DFT results

r²SCAN gives LaNiSi (P213) a per-atom electron population of the occupied La(5d) states of 2.2, a normalized first moment of the occupied La 5d projected density of states about EF of -2.46 eV, a per-atom electron population of the occupied La(4f) states of 0.2, a normalized first moment of the occupied La 4f projected density of states about EF of -1.79 eV, a per-atom electron population of the occupied Ni(3d) states of 8.9 and a normalized first moment of the occupied Ni 3d projected density of states about EF of -2.36 eV.

r²SCAN gives CaCdAsH (R-3m) a per-atom electron population of the occupied H(1s) states of 1.6 and a H 1s-band center vs. VBM (occupied states) of -3.92 eV.

r²SCAN predicts that Pd4As3Se5 (R3) has a per-atom electron population of the occupied Pd(4d) states of 9.0, a normalized first moment of the occupied Pd 4d projected density of states about EF of -3.71 eV, a per-atom electron population of the occupied As(4s) states of 1.8, a normalized first moment of the occupied As 4s projected density of states about EF of -11.10 eV, a per-atom electron population of the occupied As(4p) states of 3.2 and a normalized first moment of the occupied As 4p projected density of states about EF of -3.99 eV.

r²SCAN predicts that RhIn8Bi2 (Cm) has a per-atom electron population of the occupied Bi(6s) states of 1.8, a normalized first moment of the occupied Bi 6s projected density of states about EF of -10.72 eV, a per-atom electron population of the occupied Bi(6p) states of 3.1 and a normalized first moment of the occupied Bi 6p projected density of states about EF of -2.65 eV.